DFT results

bcc calcium; LDA (VWN); electronic density of states near the Fermi level (within about 0.2 eV): 1.483 states/eV per atom; average band velocity magnitude at EF: 2.703 10⁵ m/s
NbWS₂Te₂ in P3m1; DFT-r2SCAN; electronic density of states near the Fermi level (within about 0.2 eV): 0.608 states/eV per atom
SnSi₃C₂Ge₂ in Amm2; SCAN; electronic density of states near the Fermi level (within about 0.2 eV): 0.207 states/eV per atom
TiTaAl₂ in P4/mmm; r2SCAN+rVV10; electronic density of states near the Fermi level (within about 0.2 eV): 0.565 states/eV per atom
YHfRu₂ in P4/mmm, (001) in-plane biaxial strain of -1.2%; PW91; electronic density of states near the Fermi level (within about 0.2 eV): 0.404 states/eV per atom; average band velocity magnitude at EF: 6.972 10⁵ m/s
Sr₂NbSnO₆ in Fm3̄m; DFT-PBE; electronic density of states near the Fermi level (within about 0.2 eV): 0.212 states/eV per atom
AuIn in R3̄m; rSCAN; electronic density of states near the Fermi level (within about 0.2 eV): 0.333 states/eV per atom; average band velocity magnitude at EF: 13.53 10⁵ m/s
LaPd in Cmcm; DFT-PBEsol; electronic density of states near the Fermi level (within about 0.2 eV): 0.758 states/eV per atom; average band velocity magnitude at EF: 4.945 10⁵ m/s
VWN2 in P-3m1, on the lattice of CrWN2; DFT-PBE; electronic density of states near the Fermi level (within about 0.2 eV): 0.485 states/eV per atom; average band velocity magnitude at EF: 4.976 10⁵ m/s
PdHg in P4/mmm, cell parameters taken from PdZn; DFT-PBEsol; electronic density of states near the Fermi level (within about 0.2 eV): 0.295 states/eV per atom; average band velocity magnitude at EF: 9.185 10⁵ m/s; orientationally averaged unscreened plasma frequency: 8.024 eV; ab-plane unscreened plasma frequency: 7.380 eV; free-carrier plasma energy in the c direction: 9.177 eV; directionally averaged resistivity–mean free path product: 9.177 10⁻¹⁶ Ω m²
TaNbP₂ in Pmm2; DFT-PBEsol; electronic density of states near the Fermi level (within about 0.2 eV): 0.187 states/eV per atom
TiTa in Cmmm, (001) biaxial strain, ε∥ = +3%, ε⊥ = 0; DFT-PBE; electronic density of states near the Fermi level (within about 0.2 eV): 1.855 states/eV per atom; average band velocity magnitude at EF: 3.394 10⁵ m/s